{"compound": "Hf5Se2S13", "space_group": "P21/m", "method": "derived from a calculation of effective masses (r2SCAN on HSE06+D3's structure, without spin-orbit coupling)", "r2SCAN-calculated electron mass m*_e in the lightest direction of the layer plane [m_0]": 0.07, "r²SCAN intralayer electron mass anisotropy ratio (heaviest/lightest direction)": 714.2}